compound, case, method, remark, result
Σ89 (850)[001] symmetric tilt grain boundary in fcc Al, -, r²SCAN, this method missed its lab check, grain boundary energy 0.632 J/m²; excess volume per area 0.43 Å
amorphous InGaZnO4 of low density (5.53 g/cm³), "O atom (bonded to 2 In and 1 Ga; 2.76 Å from the defect) at an O vacancy holding one H (charge +1; as H on metal; the missing O was bonded to 3 In and 1 Ga; nearest metals Ga at 1.9 Å, In at 2.5 Å, In at 2.5 Å, In at 2.6 Å and Ga at 3.3 Å)", LAK on r2SCAN geometries, such values missed their lab check; a learned potential made the glass, quadrupole coupling C_Q of ¹⁷O 6.22 MHz